DFT results

PBEsol on HSE06 geometries run on α-GaN, complex formed by a manganese dopant on a gallium site and a beryllium dopant on a gallium site (Mn_Ga–Be_Ga), charge -1, spin 2, about Cs symmetry, nucleus: Ga with 4 N at 1.95 to 1.96 Å, 3.18 Å from the atom with the most spin finished: ⁶⁹Ga quadrupole coupling constant = 3.37 MHz, site spin magnetisation (Voronoi-cell integration) = 0.004 electrons
DFT-HSE06 run on monoclinic Ga2O3, palladium dopant on a gallium site (Pd_Ga), charge -1, spin 1, on the Ga site with 6 O at a mean 2.00 Å, about Cs symmetry, nucleus: Ga with 4 O at 1.84 Å, 3.29 Å from the atom with the most spin (remark: the sign means little, as η is near 1) finished: ⁶⁹Ga quadrupole coupling constant = -21.2 MHz, EFG asymmetry parameter η = 0.96